Simulation summary

zincblende ZnS in F-43m, no. 216 / r²SCAN / mean Zn on-site force constant: 112 N/m / mean S on-site force constant: 158 N/m
Na5ErMo4O16 in I41/a / r²SCAN / mean Na on-site force constant: 52 N/m / mean Er on-site force constant: 204 N/m / mean Mo on-site force constant: 947 N/m / mean O on-site force constant: 256 N/m
wurtzite-stannite HgCu₂SiS₄ / r²SCAN / mean Cu on-site force constant: 60 N/m / mean Hg on-site force constant: 67 N/m / mean Si on-site force constant: 274 N/m / mean S on-site force constant: 161 N/m
TiAl₃Mg₂S₈ in R-3m, no. 166 / r²SCAN / mean Mg on-site force constant: 118 N/m / mean Al on-site force constant: 126 N/m / mean Ti on-site force constant: 158 N/m / mean S on-site force constant: 142 N/m
NaGdRe4O16·4H2O in P-4n2 / r²SCAN / mean Na on-site force constant: 33 N/m / mean Gd on-site force constant: 224 N/m / mean Re on-site force constant: 1272 N/m / mean O on-site force constant: 365 N/m / mean H on-site force constant: 270 N/m
BiAu₂Cs₄Sb in Amm2, no. 38 / r²SCAN+rVV10 / mean Cs on-site force constant: 23 N/m / mean Au on-site force constant: 71 N/m / mean Bi on-site force constant: 86 N/m / mean Sb on-site force constant: 92 N/m
IrInSc₂O₈ in Cmmm, no. 65 / r²SCAN / mean Sc on-site force constant: 202 N/m / mean In on-site force constant: 246 N/m / mean Ir on-site force constant: 801 N/m / mean O on-site force constant: 202 N/m
SnCrO₄ in P2₁/c, no. 14 / r²SCAN+U / mean Cr on-site force constant: 356 N/m / mean Sn on-site force constant: 398 N/m / mean O on-site force constant: 231 N/m
PaCoTlS₃ in Cmcm, no. 63 / r²SCAN / mean Tl on-site force constant: 18 N/m / mean Co on-site force constant: 108 N/m / mean Pa on-site force constant: 198 N/m / mean S on-site force constant: 108 N/m
CrSrF₄ in I4/mcm, no. 140 / r²SCAN+U / mean Sr on-site force constant: 139 N/m / mean Cr on-site force constant: 250 N/m / mean F on-site force constant: 100 N/m
Au₃Tb₃Sb₄ in I-43d, no. 220 / r²SCAN / mean Tb on-site force constant: 84 N/m / mean Au on-site force constant: 111 N/m / mean Sb on-site force constant: 114 N/m
Pa₂PbO₆ in P-3m1, no. 164 / r²SCAN / mean Pb on-site force constant: 81 N/m / mean Pa on-site force constant: 386 N/m / mean O on-site force constant: 148 N/m
BiMnK in P4/nmm, no. 129 / r²SCAN+rVV10 / mean K on-site force constant: 30 N/m / mean Mn on-site force constant: 68 N/m / mean Bi on-site force constant: 86 N/m
TiNbP₃O₁₂ in R3c, no. 161 / r²SCAN / mean Ti on-site force constant: 390 N/m / mean Nb on-site force constant: 569 N/m / mean P on-site force constant: 983 N/m / mean O on-site force constant: 358 N/m
NbScSi₂O₈ in I-4m2, no. 119 / r²SCAN / mean Sc on-site force constant: 261 N/m / mean Nb on-site force constant: 458 N/m / mean Si on-site force constant: 729 N/m / mean O on-site force constant: 320 N/m
Hg2OI in C2/c / r²SCAN+rVV10 / mean Hg on-site force constant: 134 N/m / mean O on-site force constant: 154 N/m / mean I on-site force constant: 37 N/m
InRhCa in Pnma, no. 62 / r²SCAN / mean Ca on-site force constant: 62 N/m / mean Rh on-site force constant: 85 N/m / mean In on-site force constant: 106 N/m
ZnRb₂Cs₂As₂ in R-3m, no. 166 / r²SCAN+rVV10 / mean Cs on-site force constant: 24 N/m / mean Rb on-site force constant: 22 N/m / mean Zn on-site force constant: 121 N/m / mean As on-site force constant: 81 N/m
BeHg₃S₄ in I-42m, no. 121 / r²SCAN / mean Hg on-site force constant: 68 N/m / mean Be on-site force constant: 113 N/m / mean S on-site force constant: 128 N/m
NiSi₃P₄ in I-42m, no. 121 / r²SCAN / mean Ni on-site force constant: 189 N/m / mean Si on-site force constant: 229 N/m / mean P on-site force constant: 235 N/m
tetrarooseveltite (BiAsO₄) / r²SCAN / mean Bi on-site force constant: 142 N/m / mean As on-site force constant: 705 N/m / mean O on-site force constant: 230 N/m
In2(CN2)3 in R-3c / r²SCAN / mean In on-site force constant: 211 N/m / mean C on-site force constant: 893 N/m / mean N on-site force constant: 524 N/m
BaRhAsO6 in P312 / r²SCAN / mean Ba on-site force constant: 80 N/m / mean Rh on-site force constant: 640 N/m / mean As on-site force constant: 462 N/m / mean O on-site force constant: 228 N/m
UFeO₄ in Pca2₁, no. 29 / r²SCAN+U / mean Fe on-site force constant: 150 N/m / mean U on-site force constant: 561 N/m / mean O on-site force constant: 153 N/m
ordered Mg₀.₅Cd₀.₂₅Zn₀.₂₅S in I-42m, no. 121 / r²SCAN / mean Mg on-site force constant: 114 N/m / mean Cd on-site force constant: 97 N/m / mean Zn on-site force constant: 105 N/m / mean S on-site force constant: 134 N/m
InCuLa in P-62m, no. 189 / r²SCAN / mean La on-site force constant: 79 N/m / mean Cu on-site force constant: 49 N/m / mean In on-site force constant: 79 N/m
Cu2InAlS4 in I-42m / r²SCAN / mean Cu on-site force constant: 59 N/m / mean In on-site force constant: 155 N/m / mean Al on-site force constant: 196 N/m / mean S on-site force constant: 159 N/m
Ga₃Na₄Ge₃O₁₂Br in P-43n, no. 218 / r²SCAN / mean Na on-site force constant: 55 N/m / mean Ga on-site force constant: 393 N/m / mean Ge on-site force constant: 611 N/m / mean O on-site force constant: 279 N/m / mean Br on-site force constant: 39 N/m
Co₃Ni₂O₈ in P-1, no. 2 / r²SCAN+U / mean Ni on-site force constant: 247 N/m / mean Co on-site force constant: 509 N/m / mean O on-site force constant: 262 N/m
MnNiMg₁₄O₁₆ in Pmmm, no. 47 / r²SCAN+U / mean Mg on-site force constant: 186 N/m / mean Ni on-site force constant: 213 N/m / mean Mn on-site force constant: 200 N/m / mean O on-site force constant: 194 N/m
cubic quadruple perovskite Mn₇CdO₁₂ / r²SCAN+U / mean Cd on-site force constant: 52 N/m / mean Mn on-site force constant: 306 N/m / mean O on-site force constant: 163 N/m
Pr₂Br₅ in P2₁/m, no. 11 / r²SCAN+rVV10 / mean Pr on-site force constant: 119 N/m / mean Br on-site force constant: 66 N/m